{"compound": "ZnRuSbO6", "space_group": "P42nm", "method": "r²SCAN", "volume [Å³ per atom]": 11.0}
{"compound": "CuAg8", "space_group": "I4/mmm", "method": "r²SCAN", "nearest neighbours (Cu–Ag) [Å]": 2.67, "nearest neighbours (Ag–Ag) [Å]": 2.90}
{"compound": "TmLuCu2O2Se2", "space_group": "P4mm", "method": "HSE06", "remark": "4f levels left out", "theoretical band gap [eV]": 2.28}
{"compound": "ZrPd6Te", "space_group": "P4/mmm", "method": "r²SCAN", "reflectance (450 nm) [%]": 54, "reflectance (550 nm) [%]": 54, "reflectance (633 nm) [%]": 52, "reflectance (650 nm) [%]": 51}
{"compound": "Fe5Ga2Al", "space_group": "I4/mmm", "method": "r²SCAN", "electrons per atom (filled shells, Fe 3d)": 6.8, "band centre from the Fermi level (filled shells, Fe 3d) [eV]": -2.70, "electrons per atom (filled shells, Ga 4s)": 1.2, "band centre from the Fermi level (filled shells, Ga 4s) [eV]": -7.68, "electrons per atom (filled shells, Ga 4p)": 2.6, "band centre from the Fermi level (filled shells, Ga 4p) [eV]": -4.22}
{"compound": "MgTi3V5O16", "space_group": "P1", "method": "r2SCAN+U", "energy of formation [eV per atom]": -2.77}
{"compound": "SrY2F8", "space_group": "C2", "method": "r2SCAN shifted to the HSE06 gap", "onset of direct absorption at 1 per μm [eV]": 9.06, "theoretical onset above band gap [eV]": 0.13, "onset of direct absorption at 10 per μm [eV]": 10.26, "direct absorption at 589 nm [per μm]": 0.00, "efficiency of an ideal solar cell 0.5 μm thick by direct absorption [%]": 0.0}
{"compound": "Rb2Co2NpS4", "space_group": "C2/m", "method": "r²SCAN", "states at the Fermi level [per eV per atom]": 0.22}
{"compound": "Mg14ZnNiO16", "space_group": "Pmmm", "method": "r²SCAN", "mean field temperature [K]": 248, "Curie Weiss temperature [K]": -231, "magnon bandwidth [meV]": 69, "fastest magnon speed [km/s]": 44, "slowest magnon speed [km/s]": 1.6}
{"compound": "scandium dihydrogen phosphate", "space_group": "R3c", "method": "r2SCAN shifted to the HSE06 gap", "refractive index at long wavelengths": 1.51, "electronic permittivity": 2.29, "refractive index at 589 nm": 1.53, "birefringence at long wavelengths": 0.031, "birefringence at 589 nm": 0.031, "Abbe number": 69}
{"compound": "Np2Ir3Zn", "space_group": "R-3m", "method": "r²SCAN", "width of hyperbolic range [eV]": 0.00, "mean interband ε2 from 800 to 2500 nm": 51}
{"compound": "Sr3CaSe4", "space_group": "Cmmm", "method": "r2SCAN+rVV10", "electron mass (along b) [m_e]": 0.39, "electron mass (along a) [m_e]": 0.42, "electron mass (along c) [m_e]": 0.42}
{"compound": "TaNb2W", "space_group": "F-43m", "method": "r²SCAN", "permittivity at 633 nm (ε1)": -2.0, "permittivity at 633 nm (ε2)": 17}
{"compound": "α-Y2Si2O7", "space_group": "P-1", "method": "r2SCAN shifted to the HSE06 gap", "onset of direct absorption at 1 per μm [eV]": 6.87, "theoretical onset above band gap [eV]": 0.33, "onset of direct absorption at 10 per μm [eV]": 7.62, "direct absorption at 589 nm [per μm]": 0.00, "efficiency of an ideal solar cell 0.5 μm thick by direct absorption [%]": 0.0}
{"compound": "Ca2CuAu3Al4", "space_group": "P-4m2", "method": "r²SCAN", "theoretical band gap with spin-orbit coupling [eV]": 0.00}
{"compound": "Zr3PTe3", "space_group": "P21/m", "method": "r2SCAN+rVV10", "mean Bader basin volume (Zr) [Å³]": 14.9, "mean Bader basin volume (P) [Å³]": 24.2, "mean Bader basin volume (Te) [Å³]": 35.7}
{"compound": "La2Rh4Bi3", "space_group": "Cmce", "method": "r²SCAN", "resistivity times mean free path along worst axis [×10⁻¹⁶ Ω m²]": 32.0}
{"compound": "Li4CuAl3O8", "space_group": "R-3m", "method": "r²SCAN", "mean Bader charge (Li) [e]": 0.90, "mean Bader charge (Cu) [e]": 1.41, "mean Bader charge (Al) [e]": 2.58, "mean Bader charge (O) [e]": -1.59}
{"compound": "Cs2Ca(TeO3)2", "space_group": "R-3m", "method": "r²SCAN", "field gradient Vzz (Cs) [×10²¹ V/m²]": -5.61, "field gradient's asymmetry (Cs)": 0.00, "quadrupole coupling size (Cs) [MHz]": 0.465, "highest NQR line (Cs) [MHz]": 0.100, "field gradient Vzz (Ca) [×10²¹ V/m²]": -0.98, "field gradient's asymmetry (Ca)": 0.00}
{"compound": "Mn2CoGaC", "space_group": "P4/mmm", "method": "r²SCAN", "states at the Fermi level per eV per atom of its element (Mn 3d)": 0.42, "states at the Fermi level per eV per atom of its element (Co 3d)": 0.78, "states at the Fermi level per eV per atom of its element (Ga 4s)": 0.058, "states at the Fermi level per eV per atom of its element (Ga 4p)": 0.16, "states at the Fermi level per eV per atom of its element (C 2p)": 0.24}
{"compound": "CaY2Ga2", "space_group": "P4/mbm", "method": "r²SCAN", "site moments (Ca) [μB]": 0.09, "site moments (Y) [μB]": 0.11}
{"compound": "Sc6Ga5Al", "space_group": "Immm", "method": "r²SCAN", "states at the Fermi level per eV per atom of its element (Sc 3d)": 0.57, "states at the Fermi level per eV per atom of its element (Ga 4s)": 0.036, "states at the Fermi level per eV per atom of its element (Ga 4p)": 0.12, "states at the Fermi level per eV per atom of its element (Al 3p)": 0.12}
{"compound": "Ca3Pm2UAs6", "space_group": "C2/m", "method": "r2SCAN+rVV10", "mean electron mass [electron masses]": 12.00}
{"compound": "Ca2Cu3AgSn4", "space_group": "P-4m2", "method": "r²SCAN", "resistivity times mean free path along worst axis [×10⁻¹⁶ Ω m²]": 16.7}
{"compound": "Tl2BiSbSe4", "space_group": "Imma", "method": "r2SCAN+rVV10", "energy of formation [eV per atom]": -0.43}
{"compound": "Ti5Ni4P4", "space_group": "I4/m", "method": "r²SCAN", "field gradient Vzz (Ni) [×10²¹ V/m²]": 2.66, "field gradient's asymmetry (Ni)": 0.08, "quadrupole coupling size (Ni) [MHz]": 10.4, "highest NQR line (Ni) [MHz]": 5.21, "field gradient Vzz (P) [×10²¹ V/m²]": 0.75, "field gradient's asymmetry (P)": 0.20}
{"compound": "PdAgAuIn", "space_group": "F-43m", "method": "r²SCAN", "electrons per atom (filled shells, In 5s)": 1.2, "band centre from the Fermi level (filled shells, In 5s) [eV]": -6.37, "electrons per atom (filled shells, In 5p)": 2.4, "band centre from the Fermi level (filled shells, In 5p) [eV]": -3.65}
{"compound": "FrKNaSb", "space_group": "P-3m1", "method": "r2SCAN+rVV10", "field gradient Vzz (Fr) [×10²¹ V/m²]": 0.055, "field gradient's asymmetry (Fr)": 0.00, "field gradient Vzz (K) [×10²¹ V/m²]": -0.64, "field gradient's asymmetry (K)": 0.00, "quadrupole coupling size (K) [MHz]": 0.927, "highest NQR line (K) [MHz]": 0.463}
{"compound": "LaNi4Al6", "space_group": "P-6m2", "method": "r²SCAN", "interband ε2 (3 eV)": 15, "interband ε2 (5 eV)": 8.8}
{"compound": "ScTa(PO4)2(SO4)", "space_group": "Cc", "method": "r²SCAN", "field gradient Vzz (Sc) [×10²¹ V/m²]": 4.69, "field gradient's asymmetry (Sc)": 0.19, "quadrupole coupling size (Sc) [MHz]": 24.9, "highest NQR line (Sc) [MHz]": 5.32, "field gradient Vzz (Ta) [×10²¹ V/m²]": -19.4, "field gradient's asymmetry (Ta)": 0.45}
{"compound": "Cu5SnP", "space_group": "P4/mmm", "method": "r²SCAN", "resistivity times mean free path along worst axis [×10⁻¹⁶ Ω m²]": 15.0}
{"compound": "Cu3V4Te8", "space_group": "R3m", "method": "r²SCAN", "magnetisation [T]": 0.25, "spin polarisation at Fermi level [%]": 66}